1. orthorhombic Sb2Se3 (Pnma), neutral Sb vacancy (6-fold site), 40-atom cell, Sb-rich: vdW-DF-cx (remark: doubtful: it includes the strain energy of another functional's geometry) formation energy E_f 2.71 eV
2. Al2GaPAs2 (P1): PBE+D3 (remark: doubtful: it includes the strain energy of another functional's geometry) formation energy -0.49 eV/atom
3. MnZn4Se5 (R3m), Br_Se center (site 1 of 5), doped with 20% bromine: r2SCAN net spin magnetization integrated over the cell 4.049 μB, maximum local spin moment 4.090 μB
4. Au (Fm-3m), Pt substituting for Au, 1 in 27: MS2 (remark: doubtful) electronic DOS in a window of about ±0.4 eV centered on the Fermi energy 0.244 states/eV per atom